Computed values

compound & symmetry & functional & E$_{f}$ [eV/atom] \\
\hline
ReKF$_{8}$ & P4/nmm, #129 & r2SCAN meta-GGA & -2.47 \\